DFT results

According to vdW-DF-cx, trigonal Pb2Pd4Mg3 (P-3m1) (remark: doubtful: it includes the strain energy of another functional's geometry) has a formation energy of -0.4 eV per atom. At the hybrid DFT (HSE06) level, Mg2Pb5S5Se2 (R3m) (remark: doubtful: it includes the strain energy of another functional's geometry) shows a formation energy of -0.8 eV per atom.